Crystal & Method & Adatom–Mo bond length (shortest) at the lowest-barrier diffusion transition state [Å] & Transition-state height above the clean surface's topmost atom, for the lowest-barrier hop [Å] & net atomic charge from Bader analysis at the saddle of the easiest hop [e] & Adatom local spin magnetic moment, magnitude, by Hirshfeld analysis at the saddle of the minimum-barrier hop [Bohr magnetons] \\
\hline
single Cu adatom on 3% biaxially tensile-strained Mo(110) & r2SCAN+rVV10 & 2.48 & 1.95 & -0.27 & 0.00 \\